{"compound": "Zn6Au6Ca", "space_group": "Immm", "method": "r2SCAN meta-GGA", "44 component of the elastic stiffness tensor in Voigt notation [GPa]": 27.0, "55 component of the elastic stiffness tensor in Voigt notation [GPa]": 13.6, "66 component of the elastic stiffness tensor in Voigt notation [GPa]": 16.6}
{"compound": "Pt2Fe", "space_group": "P-62m", "method": "r2SCAN meta-GGA", "saturation magnetisation μ_0M_s [T]": 1.08, "spin polarization ratio at the Fermi level [%]": -54}
{"compound": "Ce2MnO2Te2", "space_group": "C2/m", "method": "r2SCAN meta-GGA", "number of electrons in occupied 2p states per O atom": 4.8, "normalized first moment of the occupied O 2p projected density of states about the VBM [eV]": -4.93, "number of electrons in occupied 5s states per Te atom": 1.7, "normalized first moment of the occupied Te 5s projected density of states about the VBM [eV]": -11.32, "number of electrons in occupied 5p states per Te atom": 4.7, "normalized first moment of the occupied Te 5p projected density of states about the VBM [eV]": -2.81}
{"compound": "TaNbW2B4", "space_group": "Pmm2", "method": "r2SCAN meta-GGA", "N(E_F) [per eV per atom]": 0.35}